Simulation summary

[r2SCAN+rVV10] SiH3 adsorbed on H-terminated Si(100)-(2×1) with one H per dimer atom, molecular adsorption, coverage 0.85 nm⁻² (remark: a bond of the surface opens): vacuum level shift upon adsorption = 0.02 eV, magnitude of the net Hirshfeld spin moment on the adsorbate = 0.10 μ_B